r2SCAN meta-GGA predicts that an O atom (bonded to 3 In and 1 Zn at 1.91 to 2.29 Å) in amorphous indium gallium zinc oxide with an atomic ratio of In:Ga:Zn = 3:1:2 (pristine structure from quench run 3) (remark: such values missed their lab check; a learned potential made the glass) has a ¹⁷O quadrupolar coupling constant C_Q of -1.67 MHz and an asymmetry η_Q of the quadrupole coupling tensor of 0.62.
LAK on r2SCAN geometries predicts that an O atom (bonded to 1 In, 1 Ga and 2 Zn; 3.63 Å from the defect) at interstitial H (charge +1; as a hydroxyl; nearest metals Ga at 2.3 Å, Zn at 2.5 Å, Zn at 2.5 Å, In at 2.6 Å and Zn at 2.7 Å) in a-InGaZnO₄ (remark: such values missed their lab check; a learned potential made the glass) has a ¹⁷O quadrupolar coupling constant C_Q of -2.65 MHz.
LAK on r2SCAN geometries predicts that an O atom (bonded to 1 In, 1 Ga and 1 Zn at 1.83 to 2.10 Å) in amorphous In-Ga-Zn oxide (In:Ga:Zn = 2:2:1) (defect-free, quenched sample 8) (remark: such values missed their lab check; a learned potential made the glass) has a ¹⁷O quadrupolar coupling constant C_Q of 3.78 MHz.
LAK on r2SCAN geometries predicts that an O atom (bonded to 1 In and 2 Zn; 3.62 Å from the defect) at an O vacancy holding one H (charge -1; as H on metal; the missing O was bonded to 1 In, 1 Ga and 2 Zn; nearest metals In at 1.7 Å, In at 2.1 Å, Zn at 2.2 Å, Ga at 2.7 Å and Zn at 3.2 Å) in amorphous In-Ga-Zn oxide (In:Ga:Zn = 1:1:2) (remark: such values missed their lab check; a learned potential made the glass; metals trap two of the electrons, and in HSE06 such forms are almost never as stable as charge +1; includes a lasting rearrangement of the glass) has a ¹⁷O quadrupolar coupling constant C_Q of 4.46 MHz.
r2SCAN with semicore states predicts that an O atom (bonded to 3 In and 1 Zn at 2.01 to 2.28 Å) in amorphous indium gallium zinc oxide with an atomic ratio of In:Ga:Zn = 3:1:1 (pristine structure from quench run 3) (remark: such values missed their lab check; a learned potential made the glass) has a ¹⁷O quadrupolar coupling constant C_Q of -2.98 MHz.
r2SCAN meta-GGA gives an O atom (bonded to 2 In and 1 Zn; 3.05 Å from the defect) at an O vacancy (charge +2; the missing O was bonded to 2 In, 1 Ga and 1 Zn; nearest metals In at 2.0 Å, Zn at 2.2 Å, Ga at 2.3 Å, In at 2.7 Å and Zn at 3.3 Å) in amorphous indium gallium zinc oxide with an atomic ratio of In:Ga:Zn = 1:3:6 (remark: such values missed their lab check; a learned potential made the glass; includes a lasting rearrangement of the glass) a ¹⁷O quadrupolar coupling constant C_Q of 3.77 MHz and an asymmetry η_Q of the quadrupole coupling tensor of 0.59.
HSE06 on r2SCAN geometries gives an O atom (bonded to 1 In and 3 Zn; to 2 In and 2 Zn without the defect; 3.14 Å from the defect) at an O vacancy holding one H (charge -1; as H on metal; the missing O was bonded to 2 In and 2 Zn; nearest metals In at 1.6 Å, In at 1.9 Å, In at 2.5 Å, Zn at 2.5 Å and Zn at 2.8 Å) in amorphous indium gallium zinc oxide with an atomic ratio of In:Ga:Zn = 5:1:6 (remark: such values missed their lab check; a learned potential made the glass; it may ionize in a larger cell; metals trap two of the electrons, and in HSE06 such forms are almost never as stable as charge +1; includes a lasting rearrangement of the glass) a ¹⁷O quadrupolar coupling constant C_Q of -1.81 MHz.
LAK on r2SCAN geometries predicts that an O atom (bonded to 2 In and 2 Zn; 2.84 Å from the defect) at an O vacancy (charge +2; the missing O was bonded to 1 Ga and 2 Zn; nearest metals Zn at 2.4 Å, Ga at 2.5 Å, Zn at 2.7 Å, Zn at 3.0 Å and Zn at 3.4 Å) in amorphous indium gallium zinc oxide with an atomic ratio of In:Ga:Zn = 5:1:3 (remark: such values missed their lab check; a learned potential made the glass; includes a lasting rearrangement of the glass) has a ¹⁷O quadrupolar coupling constant C_Q of -1.55 MHz.
HSE06 on r2SCAN geometries gives an O atom (bonded to 2 In and 1 Ga at 1.79 to 2.10 Å) in amorphous indium gallium zinc oxide with an atomic ratio of In:Ga:Zn = 4:1:1 (pristine structure from quench run 2) (remark: such values missed their lab check; a learned potential made the glass) a ¹⁷O quadrupolar coupling constant C_Q of 5.63 MHz.
r2SCAN meta-GGA predicts that an O atom (bonded to 2 In and 2 Zn at 1.98 to 2.31 Å) in amorphous indium gallium zinc oxide with an atomic ratio of In:Ga:Zn = 1:1:4 (pristine structure from quench run 3) (remark: such values missed their lab check; a learned potential made the glass) has a ¹⁷O quadrupolar coupling constant C_Q of 2.29 MHz and an asymmetry η_Q of the quadrupole coupling tensor of 0.14.
LAK on r2SCAN geometries predicts that an O atom (bonded to 1 In and 2 Ga; 3.58 Å from the defect) at interstitial H (charge +1; as a hydroxyl; nearest metals In at 2.6 Å, In at 2.7 Å, Ga at 2.8 Å, In at 2.8 Å and Ga at 2.9 Å) in amorphous In-Ga oxide (In:Ga = 1:1) (remark: such values missed their lab check; a learned potential made the glass) has a ¹⁷O quadrupolar coupling constant C_Q of 5.19 MHz.
HSE06 on r2SCAN geometries predicts that an O atom (bonded to 2 In and 1 Ga; 3.52 Å from the defect) at interstitial H (charge -1; as a hydroxyl; nearest metals In at 2.4 Å, In at 2.7 Å, In at 2.7 Å, In at 2.8 Å and In at 3.0 Å) in amorphous In-Ga oxide (In:Ga = 1:2) (remark: such values missed their lab check; a learned potential made the glass; it may ionize in a larger cell; metals trap two of the electrons, and in HSE06 such forms are almost never as stable as charge +1; includes a lasting rearrangement of the glass) has a ¹⁷O quadrupolar coupling constant C_Q of 5.06 MHz.
HSE06 on r2SCAN geometries predicts that an O atom (bonded to 3 Ga; 3.32 Å from the defect) at an O vacancy holding one H (charge -1; as H on metal; the missing O was bonded to 3 Ga; nearest metals Ga at 1.5 Å, Ga at 1.7 Å, Ga at 2.2 Å, Ga at 2.9 Å and Ga at 3.4 Å) in a-Ga₂O₃ (remark: such values missed their lab check; a learned potential made the glass; metals trap two of the electrons, and in HSE06 such forms are almost never as stable as charge +1; includes a lasting rearrangement of the glass) has a ¹⁷O quadrupolar coupling constant C_Q of 5.96 MHz.
r2SCAN meta-GGA gives an O atom (bonded to 1 In and 3 Zn at 1.97 to 2.16 Å) (the higher in coupling of 2 such) in non-crystalline In-Zn oxide of metal composition In:Zn = 1:3 (pristine structure from quench run 3) (remark: such values missed their lab check; a learned potential made the glass) a ¹⁷O quadrupolar coupling constant C_Q of -1.21 MHz and an asymmetry η_Q of the quadrupole coupling tensor of 0.50.
LAK on r2SCAN geometries gives an O atom (bonded to 2 In and 1 Zn; 3.32 Å from the defect) at an O vacancy (charge +2; the missing O was bonded to 4 In; nearest metals In at 2.3 Å, In at 2.3 Å, In at 2.6 Å, In at 2.6 Å and In at 3.3 Å) in amorphous indium gallium zinc oxide with an atomic ratio of In:Ga:Zn = 4:2:3 (remark: such values missed their lab check; a learned potential made the glass) a ¹⁷O quadrupolar coupling constant C_Q of 5.24 MHz.
r2SCAN meta-GGA predicts that an O atom (bonded to 2 In and 2 Zn; 3.81 Å from the defect) at interstitial H (charge +1; as a hydroxyl; nearest metals Zn at 2.5 Å, In at 2.6 Å, In at 2.7 Å, In at 2.9 Å and In at 3.2 Å) in amorphous indium gallium zinc oxide with an atomic ratio of In:Ga:Zn = 2:1:1 (remark: such values missed their lab check; a learned potential made the glass) has a ¹⁷O quadrupolar coupling constant C_Q of 2.39 MHz and an asymmetry η_Q of the quadrupole coupling tensor of 0.79.
HSE06 on r2SCAN geometries gives an O atom (bonded to 2 In, 1 Ga and 1 Zn; 2.62 Å from the defect) at interstitial H (charge -1; as H on metal; nearest metals Zn at 1.6 Å, Ga at 1.8 Å, In at 3.0 Å, Zn at 3.5 Å and In at 3.5 Å) in amorphous In-Ga-Zn oxide (In:Ga:Zn = 2:1:2) (remark: such values missed their lab check; a learned potential made the glass; usually not the lowest form at this charge; includes a lasting rearrangement of the glass) a ¹⁷O quadrupolar coupling constant C_Q of 2.45 MHz.
r2SCAN with semicore states predicts that an O atom (bonded to 1 Ga and 2 Zn at 1.82 to 2.07 Å) in amorphous indium gallium zinc oxide with an atomic ratio of In:Ga:Zn = 1:3:2 (pristine structure from quench run 4) (remark: such values missed their lab check; a learned potential made the glass) has a ¹⁷O quadrupolar coupling constant C_Q of -2.80 MHz.
HSE06 on r2SCAN geometries gives an O atom (bonded to 3 In; 3.41 Å from the defect) at interstitial H (charge -1; as a hydroxyl; nearest metals In at 2.2 Å, In at 2.4 Å, In at 2.5 Å, In at 3.0 Å and In at 3.4 Å) in a-In₂O₃ (remark: such values missed their lab check; a learned potential made the glass; it may ionize in a larger cell; metals trap two of the electrons, and in HSE06 such forms are almost never as stable as charge +1) a ¹⁷O quadrupolar coupling constant C_Q of 5.54 MHz.
r2SCAN with semicore states predicts that an O atom (bonded to 3 Zn at 1.86 to 1.90 Å) in amorphous Ga-Zn oxide (Ga:Zn = 1:5) (defect-free, quenched sample 2) (remark: such values missed their lab check; a learned potential made the glass) has a ¹⁷O quadrupolar coupling constant C_Q of 4.32 MHz.
HSE06 on r2SCAN geometries predicts that an O atom (bonded to 2 In and 2 Ga; 3.43 Å from the defect) at interstitial H (charge -1; as a hydroxyl; nearest metals In at 2.6 Å, In at 2.7 Å, In at 2.8 Å, In at 2.9 Å and In at 3.1 Å) in non-crystalline In-Ga oxide of metal composition In:Ga = 3:1 (remark: such values missed their lab check; a learned potential made the glass; it may ionize in a larger cell; metals trap two of the electrons, and in HSE06 such forms are almost never as stable as charge +1) has a ¹⁷O quadrupolar coupling constant C_Q of 3.01 MHz.
r2SCAN meta-GGA predicts that an O atom (bonded to 3 Ga; 3.87 Å from the defect) at an O vacancy holding one H (charge -1; as H on metal; the missing O was bonded to 3 Ga; nearest metals In at 1.6 Å, Zn at 1.7 Å, In at 2.6 Å, Ga at 2.7 Å and Zn at 3.9 Å) in amorphous In-Ga-Zn oxide (In:Ga:Zn = 1:2:1) (remark: such values missed their lab check; a learned potential made the glass; metals trap two of the electrons, and in HSE06 such forms are almost never as stable as charge +1) has a ¹⁷O quadrupolar coupling constant C_Q of 6.12 MHz and an asymmetry η_Q of the quadrupole coupling tensor of 0.57.
LAK on r2SCAN geometries predicts that an O atom (bonded to 3 In at 2.09 to 2.13 Å) in non-crystalline In-Zn oxide of metal composition In:Zn = 2:1 (pristine structure from quench run 1) (remark: such values missed their lab check; a learned potential made the glass) has a ¹⁷O quadrupolar coupling constant C_Q of 3.46 MHz.
LAK on r2SCAN geometries predicts that an O atom (bonded to 3 In and 1 Ga; 3.28 Å from the defect) at interstitial H (charge -1; as a hydroxyl; nearest metals Ga at 2.4 Å, In at 2.5 Å, Ga at 2.6 Å, In at 2.6 Å and In at 2.7 Å) in non-crystalline In-Ga oxide of metal composition In:Ga = 2:1 (remark: such values missed their lab check; a learned potential made the glass; metals trap two of the electrons, and in HSE06 such forms are almost never as stable as charge +1) has a ¹⁷O quadrupolar coupling constant C_Q of -3.65 MHz.